DFT-r2SCAN gives a famatinite Cu3SbS4(1 1 1) slab in I-42m a surface energy of 0.34 J/m².
r2SCAN+rVV10 gives a LaOsGe3(1 1 1) slab in I4mm a surface energy of 1.58 J/m².
r2SCAN+rVV10 gives the (105) surface of Cs2Au3 in Immm a surface energy of 0.38 J/m².
DFT-r2SCAN predicts that a MgBeBN(10-10) slab in P-3m1 has a surface energy of 1.86 J/m².
DFT-r2SCAN predicts that a CoNiPt(1 3 1) slab in Cmcm has a surface energy of 1.85 J/m².
r2SCAN+rVV10 predicts that an Ag2Sn2Te3(0 1 1) slab in P21/c has a surface energy of 0.38 J/m².
r2SCAN+rVV10 gives a ZnGe4Te5(01-12) slab in P3m1 a surface energy of 0.45 J/m².
DFT-r2SCAN gives a FeAsP(0 1 1) slab in Pmn21 (ISPIN = 1) (remark: may be polar) a surface energy of 1.83 J/m².
DFT-r2SCAN gives a ZrTi3(0 0 1) slab in Pmmn a surface energy of 1.96 J/m².
DFT-r2SCAN predicts that a Sc3O4(1 1 0) slab in Cmmm has a surface energy of 1.17 J/m².
DFT-r2SCAN predicts that a SrCu4Zn2(1 1 0) slab in Pnma has a surface energy of 0.93 J/m².
DFT-r2SCAN predicts that a Tl2PbBiIn3S8(0 0 1) slab in C2/m (differently terminated) (remark: may be polar) has a surface energy of 0.49 J/m².